Simulation summary

Compound & Space group & Method & K0 [GPa] & experimental value \\
\hline
ThOF2 & P-3c1 & r2SCAN+rVV10 & 180 & - \\
Pr2SnS5 & Pbam & r2SCAN meta-GGA & 74 & - \\
Zr3C2Cl2 & R-3m & r2SCAN meta-GGA & 52 & - \\
Sn13Ge4 & Fd-3m & r2SCAN meta-GGA & 42 & - \\
Hf2SnO5 & P21/c & r2SCAN meta-GGA & 80 & - \\
cuprostibite (Cu2Sb) & - & r2SCAN meta-GGA & 102 & - \\
Ni23B6 & Fm-3m & r2SCAN meta-GGA & 239 & - \\
Ca2AgAsSe & P-6m2 & r2SCAN meta-GGA & 57 & - \\
Hf3Ir4Si4 & Immm & DFT-LDA & 241 & - \\
coesite (SiO2) & - & r2SCAN meta-GGA & 105 & bulk modulus 91.35 GPa (coesite, 298 K) \\
NaCa2Mn2(AsO4)3 & I41/acd & r2SCAN+U & 103 & - \\
CsNi10Ge6 & P4/mmm & r2SCAN meta-GGA & 37 & - \\
Hg4GeS6 & Cc & r2SCAN+rVV10 & 43 & - \\
Ta3WNS & P4mm & r2SCAN+rVV10 & 218 & - \\
Mg2VF6 & P42/mnm & r2SCAN+U & 105 & - \\
LiRhAl2 & Fm-3m & r2SCAN meta-GGA & 130 & - \\